Simulation summary

Calculations on SnHfReS₆ (space group P3m1, no. 156) with DFT-LDA (remark: doubtful: it includes the strain energy of another functional's geometry) yield a formation energy per atom of -0.78 eV per atom. With DFT (PBEsol), we obtain for anti-K2NiF4-type K₄OBr₂ (uniaxially strained by +3% along [110], zero transverse strain) a computed bandgap of 1.00 eV.